First-principles data

Task: estimate the r2SCAN meta-GGA result for VOs3B8 in P6_3/mmc.
Answer: calculated density 11.11 g/cc, decomposition energy ΔEd (compound minus competing phases) -20 meV/atom, E_coh 6.89 eV atom⁻¹ and D(EF) 0.17 per eV per atom